DFT results

Eu₂Ta₅O₉ (space group P4/mmm) / DFT (r2SCAN) / volume: 12.8 Å³/atom
Li₃Ni₂GaGe₂ (space group R3m) / DFT (r2SCAN) / volume: 12.3 Å³/atom